| formula | space group | functional | lowest optical-branch frequency at the BZ center (negative for an imaginary mode) [cm^-1] |
|---|---|---|---|
| Al3NbRh2 | P4/mmm | PET-OMat-S (machine-learned potential) | 106.7 |